Calculated properties

Formula; Symmetry; Case; Theory; Remark; Magnetization M [μB/atom]
Rb2NiCl5; I4mm; (100) surface plane, 10.5 Å film; HSE06 hybrid DFT; -; 0.1
Fe; Fm-3m; (111) surface, 5.9 Å film; DFT (PBEsol); doubtful; 1.0
ordered Fe2CuAl0.5Ga2.5; I4/mmm; -; DFT (PBEsol); -; 0.1
FeRh2Al3; P4/mmm; (101) surface plane, 8.3 Å film; DFT (PBEsol); -; 0.2
GdSn2; Cmcm; -; PBEsol+U+SOC; -; 2.4
Fe2PtPdNi2; P4/mmm; -; DFT (PBEsol); -; 1.2
BaOsF6; R-3m; (11-20) surface plane, 11.3 Å film; r2SCAN+rVV10; -; 0.2
UHg2; P6/mmm; -; MS-B86bl; -; 1.1
NdNi2P2; I4/mmm; -; HSE06 hybrid DFT; -; 0.6
ZnVO3; Cmcm; -; r2SCAN meta-GGA; -; 0.2
Rb2NaMnF6; I4/mmm; (100) surface plane, 8.8 Å film; HSE06 hybrid DFT; -; 0.4
CuGeO3; P21/c; (010) surface plane, 10.1 Å film; HISS; -; 0.2
Hf2Ti2VSe10; C2/m; two-dimensional (2D) nanosheet, 1 layer; rVV10; -; 0.1
Fe5Co6Al; Immm; (001) surface, 6.0 Å film; r2SCAN meta-GGA; -; 2.0
Fe5PtPd3Ni; P4mm; -; DFT (PBEsol); -; 1.6
NbV4Fe5; P4/mmm; -; DFT (PBEsol); -; 0.1
SrCu3O4; Cmmm; -; r2SCAN+D4; -; 0.1
LaIrCoO6; P312; (11-20) surface plane, 5.0 Å film; DFT (PBEsol); -; 0.3
SmVO4; I41/a; (101) surface plane, 9.3 Å film; DFT (PBEsol); -; 0.8
Mn6Co5Ni; Immm; (001) surface, 6.0 Å film; BEEF-vdW; -; 2.5
Ti2Cr2C3; R-3m; (10-11) surface, 12.7 Å film; r2SCAN meta-GGA; -; 0.5
MnIr5; -; (010) film, about 11 Å thick, with Rh for the outermost Ir; BEEF-vdW; -; 0.4
BaMnFeP2; -; (100) film, about 8 Å thick; DFT (PBEsol); -; 0.6
CuAgBiF8; Cm; -; HSE06+D3(BJ); -; 0.1